Calculated properties

Within DFT-r2SCAN, the 193Ir Mössbauer spectrum of MgIrGa (I212121) is found to have a quadrupole splitting (Ir) of -4.63 mm/s, a field gradient Vzz (Ir) of -30.0 ×10²¹ V/m² and a field gradient's asymmetry (Ir) of 0.07.

Within DFT-r2SCAN, 193Ir Mössbauer spectroscopy of tetragonal Ta₂Co₂RuIrZn₂ (P-4m2) is found to have a quadrupole splitting (Ir) of -0.14 mm/s.

197Au Mössbauer spectroscopy of orthorhombic Au-In-Sn compound AuInSn₂ (Cmcm) was studied in DFT-r2SCAN, where its quadrupole splitting (Au) equals 0.34 mm/s, its field gradient Vzz (Au) equals 3.22 ×10²¹ V/m² and its field gradient's asymmetry (Au) equals 0.02.

The 197Au Mössbauer spectrum of NbAuGa (P21/m) was studied in DFT-r2SCAN, where its quadrupole splitting (Au) equals 0.35 mm/s, its field gradient Vzz (Au) equals 3.33 ×10²¹ V/m² and its field gradient's asymmetry (Au) equals 0.06.

The 197Au Mössbauer spectrum of CaY2Au (Cmcm) was studied in DFT-r2SCAN, where its quadrupole splitting (Au) equals 3.25 mm/s, its field gradient Vzz (Au) equals 28.0 ×10²¹ V/m² and its field gradient's asymmetry (Au) equals 0.77.

193Ir Mössbauer spectroscopy of monoclinic NiIrSe₄ (nickel iridium selenide) (C2/m) was studied in r2SCAN+rVV10, where its quadrupole splitting (Ir) equals 1.51 mm/s, its field gradient Vzz (Ir) equals 9.59 ×10²¹ V/m² and its field gradient's asymmetry (Ir) equals 0.37.

197Au Mössbauer spectroscopy of orthorhombic Yb-Au-Cd compound YbAuCd (Pnma) was studied in DFT-r2SCAN, where its quadrupole splitting (Au) equals 2.33 mm/s, its field gradient Vzz (Au) equals 19.6 ×10²¹ V/m² and its field gradient's asymmetry (Au) equals 0.88.

Within DFT-r2SCAN, 197Au Mössbauer spectroscopy of tetragonal Y-Au-Zn compound Y₂Au₂Zn (P4/mbm) is found to have a quadrupole splitting (Au) of 2.04 mm/s, a field gradient Vzz (Au) of 19.2 ×10²¹ V/m² and a field gradient's asymmetry (Au) of 0.06.